At the HSE06 on r2SCAN geometries level, an In atom (bonded to 5 O; 2.70 Å from the defect) at interstitial H (charge +1; as a hydroxyl; nearest metals Zn at 2.6 Å, Ga at 2.7 Å, In at 2.7 Å, Zn at 2.7 Å and Zn at 2.8 Å) in InGaZnO4 quenched into the amorphous state at 270 K ps⁻¹ (remark: such values missed their lab check, which had only other elements; a learned potential made the glass) shows a ¹¹⁵In NQCC (C_Q) of -340 MHz.